Formula  Space group  System  Theory  Remark  Result
monoclinic HfO2  -  Y_Hf–H_i, charge +1, spin 1/2, about C1 symmetry, nucleus: O with 3 Hf at 2.04 to 2.16 Å, 2.71 Å from the atom with the most spin  r2SCAN on HSE06 geometries  -  ¹⁷O C_Q -1.62 MHz; N↑ − N↓ in the atom's Voronoi cell 0.099 electrons
α-Al2O3  R-3c  N_O–Cu_i, charge +3, spin 3/2, about C1 symmetry, nucleus: O with 4 Al at 1.89 to 2.17 Å and 1 Cu at 1.93 Å, 2.75 Å from the atom with the most spin  PBEsol on HSE06 geometries  the sign means little, as η is near 1  ¹⁷O C_Q -3.23 MHz